Computed values

At the r²SCAN level, Sr2RhIrGa4 [Amm2] shows a Ga 4p orbital occupancy per atom of 2.3 and a Ga 4p-band center vs. E_F (occupied states) of -2.86 eV. According to r²SCAN+rVV10, tetragonal Ag4AuTe5 [I4/m, #87] has an Ag 4d orbital occupancy per atom of 9.8, an Ag 4d-band center vs. E_F (occupied states) of -4.55 eV, an Au 5d orbital occupancy per atom of 9.6, an Au 5d-band center vs. E_F (occupied states) of -4.86 eV, a Te 5s orbital occupancy per atom of 1.9 and a Te 5s-band center vs. E_F (occupied states) of -11.48 eV. At the r²SCAN level, hexagonal Ti4CuInC2 [P-6m2, #187] shows a Ti 3d orbital occupancy per atom of 2.8, a Ti 3d-band center vs. E_F (occupied states) of -2.30 eV, a Cu 3d orbital occupancy per atom of 9.7, a Cu 3d-band center vs. E_F (occupied states) of -3.09 eV, an In 5s orbital occupancy per atom of 1.2 and an In 5s-band center vs. E_F (occupied states) of -5.55 eV. According to r²SCAN, tetragonal BaZnH4 [I4_1/amd, #141] has a Ba 5p orbital occupancy per atom of 6.0, a Ba 5p-band center vs. VBM (occupied states) of -12.26 eV, a Zn 3d orbital occupancy per atom of 10, a Zn 3d-band center vs. VBM (occupied states) of -5.73 eV, a H 1s orbital occupancy per atom of 1.6 and a H 1s-band center vs. VBM (occupied states) of -2.36 eV. At the r²SCAN level, YIr2Al2 [I4/mmm] shows an Y 4d orbital occupancy per atom of 1.9, an Y 4d-band center vs. E_F (occupied states) of -3.05 eV, an Ir 5d orbital occupancy per atom of 8.2, an Ir 5d-band center vs. E_F (occupied states) of -2.88 eV, an Al 3p orbital occupancy per atom of 2.1 and an Al 3p-band center vs. E_F (occupied states) of -4.02 eV. According to r²SCAN+rVV10, triclinic C20H13ClO2S [P-1, #2] has a S 3p orbital occupancy per atom of 2.7, a S 3p-band center vs. VBM (occupied states) of -5.48 eV, a Cl 3p orbital occupancy per atom of 5.1 and a Cl 3p-band center vs. VBM (occupied states) of -3.56 eV. At the r²SCAN level, orthorhombic ordered Ba1.5Ca1.5Ag2 [Amm2, #38] shows a Ba 5p orbital occupancy per atom of 6.0, a Ba 5p-band center vs. E_F (occupied states) of -14.29 eV, an Ag 4d orbital occupancy per atom of 9.9 and an Ag 4d-band center vs. E_F (occupied states) of -4.99 eV. At the r²SCAN level, orthorhombic Ca2Al2Sn2O9 [Pbcn, #60] shows an Al 3p orbital occupancy per atom of 0.7, an Al 3p-band center vs. VBM (occupied states) of -2.96 eV, a Sn 5s orbital occupancy per atom of 0.7, a Sn 5s-band center vs. VBM (occupied states) of -6.00 eV, a Sn 5p orbital occupancy per atom of 0.9 and a Sn 5p-band center vs. VBM (occupied states) of -3.35 eV. At the r²SCAN level, tetragonal Pt6GaSn [P4/mmm, #123] shows a Pt 5d orbital occupancy per atom of 9.0, a Pt 5d-band center vs. E_F (occupied states) of -3.42 eV, a Ga 4s orbital occupancy per atom of 1.3, a Ga 4s-band center vs. E_F (occupied states) of -6.83 eV, a Ga 4p orbital occupancy per atom of 2.1 and a Ga 4p-band center vs. E_F (occupied states) of -5.01 eV. At the r²SCAN+U level, orthorhombic CaMnSiO4(OH) [P2_12_12_1, #19] shows an O 2p orbital occupancy per atom of 5.2 and an O 2p-band center vs. VBM (occupied states) of -3.98 eV. According to r²SCAN, hexagonal MnPdGe [P-62m, #189] has a Mn 3d orbital occupancy per atom of 5.5, a Mn 3d-band center vs. E_F (occupied states) of -3.28 eV, a Pd 4d orbital occupancy per atom of 9.3, a Pd 4d-band center vs. E_F (occupied states) of -3.96 eV, a Ge 4s orbital occupancy per atom of 1.5 and a Ge 4s-band center vs. E_F (occupied states) of -9.49 eV. According to r²SCAN+rVV10, tetragonal MnFeTe2 [P-4m2, #115] has a Te 5p orbital occupancy per atom of 4.6 and a Te 5p-band center vs. VBM (occupied states) of -2.72 eV. According to r²SCAN, Zr5Sn3P [P63/mcm] has a Zr 4d orbital occupancy per atom of 3.2, a Zr 4d-band center vs. E_F (occupied states) of -1.99 eV, a Sn 5s orbital occupancy per atom of 1.3, a Sn 5s-band center vs. E_F (occupied states) of -7.84 eV, a Sn 5p orbital occupancy per atom of 3.0 and a Sn 5p-band center vs. E_F (occupied states) of -2.63 eV. At the r²SCAN level, monoclinic CaSnGeO5 [C2/c, #15] shows a Sn 5s orbital occupancy per atom of 0.6, a Sn 5s-band center vs. VBM (occupied states) of -6.45 eV, a Sn 5p orbital occupancy per atom of 0.9, a Sn 5p-band center vs. VBM (occupied states) of -3.78 eV, a Ge 4s orbital occupancy per atom of 0.5 and a Ge 4s-band center vs. VBM (occupied states) of -6.93 eV. According to r²SCAN+rVV10, monoclinic RbTlGeOSe2 [C2/m, #12] has a Ge 4s orbital occupancy per atom of 1.0, a Ge 4s-band center vs. VBM (occupied states) of -8.89 eV, a Ge 4p orbital occupancy per atom of 1.3, a Ge 4p-band center vs. VBM (occupied states) of -4.26 eV, an O 2p orbital occupancy per atom of 5.0 and an O 2p-band center vs. VBM (occupied states) of -4.00 eV. According to r²SCAN, rhombohedral RhPd2AuIn4 [R-3m, #166] has an In 5s orbital occupancy per atom of 1.0, an In 5s-band center vs. E_F (occupied states) of -6.82 eV, an In 5p orbital occupancy per atom of 2.1 and an In 5p-band center vs. E_F (occupied states) of -4.16 eV. According to r²SCAN+rVV10, monoclinic Ba3Bi2Se6 [C2/m, #12] has a Ba 5p orbital occupancy per atom of 6.0, a Ba 5p-band center vs. VBM (occupied states) of -12.20 eV, a Bi 6s orbital occupancy per atom of 2.0, a Bi 6s-band center vs. VBM (occupied states) of -10.07 eV, a Bi 6p orbital occupancy per atom of 2.3 and a Se 4p orbital occupancy per atom of 5.0. At the r²SCAN level, cubic UNpFeIr [F-43m, #216] shows a Np 5f orbital occupancy per atom of 4.2, a Np 5f-band center vs. E_F (occupied states) of -1.17 eV, a Fe 3d orbital occupancy per atom of 6.5, a Fe 3d-band center vs. E_F (occupied states) of -2.73 eV, an Ir 5d orbital occupancy per atom of 7.6 and an Ir 5d-band center vs. E_F (occupied states) of -3.48 eV. At the r²SCAN+rVV10 level, C8H5NO [P21/c] shows a N 2p orbital occupancy per atom of 3.5 and a N 2p-band center vs. VBM (occupied states) of -2.83 eV. According to r²SCAN+rVV10, C9H12N2O3 [P-1] has a C 2p orbital occupancy per atom of 2.7, a C 2p-band center vs. VBM (occupied states) of -4.64 eV, a H 1s orbital occupancy per atom of 0.8, a H 1s-band center vs. VBM (occupied states) of -5.29 eV, an O 2p orbital occupancy per atom of 4.5 and an O 2p-band center vs. VBM (occupied states) of -3.55 eV. At the r²SCAN level, monoclinic La2Pd2Ga3 [C2/m, #12] shows a Ga 4s orbital occupancy per atom of 1.1, a Ga 4s-band center vs. E_F (occupied states) of -6.44 eV, a Ga 4p orbital occupancy per atom of 2.0 and a Ga 4p-band center vs. E_F (occupied states) of -2.68 eV. At the r²SCAN level, cubic CuFeCr4Se8 [F-43m, #216] shows a Se 4p orbital occupancy per atom of 4.7 and a Se 4p-band center vs. VBM (occupied states) of -3.34 eV. According to r²SCAN, Sr4MgZn3 [Pmm2] has a Zn 3d orbital occupancy per atom of 10 and a Zn 3d-band center vs. E_F (occupied states) of -7.29 eV. At the r²SCAN level, Mg2IrIn3 [P63/mmc] shows an Ir 5d orbital occupancy per atom of 8.3, an Ir 5d-band center vs. E_F (occupied states) of -2.34 eV, an In 5s orbital occupancy per atom of 1.1, an In 5s-band center vs. E_F (occupied states) of -6.22 eV, an In 5p orbital occupancy per atom of 2.6 and an In 5p-band center vs. E_F (occupied states) of -3.62 eV.